Simulation summary

crystal; symmetry; theory; result
orthorhombic AlPt4Y; Cmmm, No. 65; r²SCAN; "elastic constant (C44) 25.6 GPa; elastic constant (C55) 107 GPa; elastic constant (C66) 50.2 GPa"
SrYGaS4; P21/m; r²SCAN; "gap slope with pressure -64.9 meV/GPa; calculated gap slope with log volume 2.69 eV; calculated least direct gap slope with log volume 1.13 eV; hydrostatic bulk modulus 41.4 GPa"